Computed values

According to optPBE-vdW, Cd substituting for Cu in Cu2MnGeS4 (I-42m) (1 in 8) has a net spin moment of the cell of 19 μB and a largest spin moment on one atom of 4.043 μB.

According to r2SCAN, a neutral indium-on-arsenic antisite in trigonal Al1 As1 In1 Sb1 (P3m1) (36-atom supercell) (remark: doubtful) has a net spin moment of the cell of 0.250 μB and a largest spin moment on one atom of 0.025 μB.

According to PBEsol, mercury substituting for indium (site 2 of 3) in orthorhombic ordered InP0.5As0.5 (I212121) (substitution level 1/16) (remark: doubtful) has a net spin moment of the cell of 0.169 μB and a largest spin moment on one atom of 0.031 μB.

According to r2SCAN+rVV10, Y substituting for W in wolframite-type MgWO4 (P2/c) (1 in 8) has a net spin moment of the cell of 3 μB and a largest spin moment on one atom of 0.727 μB.

According to r2SCAN, antimony substituting for lead in laurionite-type HPbOI (12.5% Sb-doped) has a net spin moment of the cell of 1 μB and a largest spin moment on one atom of 0.181 μB.

At the PBEsol+D3(BJ) level, copper substituting for zinc in wurtz-kesterite Ag2ZnSiS4 (substitution level 1/4) (remark: doubtful) shows a net spin moment of the cell of 0.349 μB and a largest spin moment on one atom of 0.079 μB.

According to r2SCAN, bromine substituting for sulfur (site 1 of 3) in wurtzite-stannite Cu2CdSnS4 (substitution level 1/16) has a net spin moment of the cell of 0.926 μB and a largest spin moment on one atom of 0.152 μB.

According to r2SCAN, the neutral germanium vacancy (next to 1 C) in monoclinic C3 Ge4 Si3 (Cm) (30-atom supercell) (remark: doubtful: the moment doesn't fit the electron count, so bands are partly filled on this k-mesh) has a net spin moment of the cell of 0.667 μB and a largest spin moment on one atom of 0.308 μB.